{"compound": "BaCu2Sn2", "space_group": "I4/mmm", "method": "r²SCAN", "density [g/cm³]": 6.96, "energy above competing phases [meV/atom]": 56, "cohesive energy [eV/atom]": 3.63, "states at Fermi level [per eV per atom]": 0.37}
{"compound": "AgIIn2S3", "space_group": "Cm", "method": "HSE", "calculated least direct gap [eV]": 1.73}
{"compound": "Ag2BaSn2", "space_group": "I4/mmm", "method": "r²SCAN", "density [g/cm³]": 7.25, "energy above competing phases [meV/atom]": -13, "cohesive energy [eV/atom]": 3.29, "states at Fermi level [per eV per atom]": 0.35, "measured": "density 7.47 g/cm³ (ThCr2Si2 type, X-ray density, X-ray diffraction)"}
{"compound": "LaRh5Si2", "space_group": "I4/mmm", "method": "r²SCAN", "shear modulus [GPa]": 69, "Young's modulus [GPa]": 184}
{"compound": "Ba2SbI", "space_group": "R-3m", "method": "r²SCAN+rVV10", "density [g/cm³]": 4.81, "energy above competing phases [meV/atom]": -26, "cohesive energy [eV/atom]": 3.85}
{"compound": "BrPSr2", "space_group": "R-3m", "method": "r²SCAN+rVV10", "density [g/cm³]": 3.79, "energy above competing phases [meV/atom]": -57, "cohesive energy [eV/atom]": 4.06}
{"compound": "InSe2Y", "space_group": "R-3m", "method": "DD-r²SCANH with spin-orbit coupling", "excess of the least direct gap over the band gap by DD-r2SCANH [eV]": 0.98}
{"compound": "Cu2Ge2Sr", "space_group": "I4/mmm", "method": "r²SCAN", "density [g/cm³]": 6.49, "energy above competing phases [meV/atom]": -15, "cohesive energy [eV/atom]": 3.87, "states at Fermi level [per eV per atom]": 0.31}
{"compound": "IPSr2", "space_group": "R-3m", "method": "HSE", "calculated least direct gap [eV]": 2.38}
{"compound": "vacancy-ordered double perovskite cesium zirconium chloride", "method": "r²SCAN+rVV10", "bulk modulus [GPa]": 16}
{"compound": "AgGa2S3I", "space_group": "Cm", "method": "HSE", "calculated least direct gap [eV]": 2.20}
{"compound": "NiAs-type BiRh", "method": "r²SCAN", "shear modulus [GPa]": 46, "Young's modulus [GPa]": 124}